When ordered Mg0.5Zn0.5BeTe2 in Pc, no. 7 (carriers: holes) is calculated with HSE06, the HSE06 hole effective mass along the lightest direction is 0.38 m_0, the maximum effective mass of holes over all directions with the HSE06 hybrid functional is 0.99 m_0, the assured hole density-of-states effective mass (HSE06) is 0.49 m_0, the hole Fermi surface complexity factor (HSE06) is 0.9, the assured HSE06 complexity factor for holes is 0.9 and the min[E_VB1(k) − E_VB2(k)] for the top two valence bands near the VBM (HSE06) is 0.06 eV.